First-principles data

Compound & Space group & Case & Method & Remark & Specific surface energy [J m-2] & experimental value \\
\hline
ZrCoSn & P6̄2m, #189 & (101̄1) surface plane & r2SCAN & - & 1.67 & - \\
Cd₅OS₄ & P2₁, #4 & (103̄) surface plane & r²SCAN+rVV10 & - & 0.59 & - \\
ZrTi₂ & P6/mmm, #191 & (213̄0) surface plane & r2SCAN & - & 2.05 & - \\
Ca₂In & Pnma, #62 & (112) surface plane & r2SCAN & - & 0.70 & - \\
Al2O3 & Pbcn & (201) surface & r2SCAN & - & 1.70 & Al2O3 (phase not stated): mean surface energy 0.905 J/m² (polycrystal) \\
Sc₂GeN & P6₃/mmc, #194 & (213̄0) surface plane & r²SCAN+rVV10 & - & 1.73 & - \\
Co₃Al₂Ge₂ & Immm, #71 & (011) surface plane & r2SCAN & - & 1.69 & - \\
Ho4BS3 & Cmmm & (201) surface & r2SCAN & - & 0.86 & - \\
CdCr2SeS3 & Imm2 & (121) surface & r2SCAN & may be polar & 0.82 & - \\
LaZnSn & P6₃/mmc, #194 & (0001) surface plane & r2SCAN & - & 1.21 & - \\
Fe6Ga & R-3m & (01-12) surface & r2SCAN & - & 2.36 & - \\
Sc3Cu2Ga & P-3m1 & (10-18) surface & r2SCAN & - & 1.53 & - \\